Calculated properties

Compound & Symmetry & System & Method & Density of states within about 0.2 eV of the Fermi level [states/eV per atom] \\
\hline
BaIr2P2 & I4/mmm & (101) surface, 3.8 Å film & GGA-PBEsol & 1.041 \\